Simulation summary

Formula  Symmetry  System  measured  Theory  Remark  Result
C11b PdZr2 (100)  -  6.6 Å thick layer  -  PBEsol  -  workfunction 3.48 eV
WSSe  #160  atomically thin sheet, 3-layer-thick film  -  PBE+D3(BJ)  doubtful  valence band maximum below the vacuum level 5.60 eV
AlInBN3  #8  neutral B on the Al site (site 2 of 2), 36-atom cell, chemical potentials of the pure elements  -  PBEsol  -  formation energy E_f 1.23 eV
rutile TiO2  P42/mnm  (110) surface, 9.6 Å film  bulk TiO2 (rutile, P42/mnm): band gap 3.0 eV (bulk)  HSE06  -  calculated band-gap energy 2.98 eV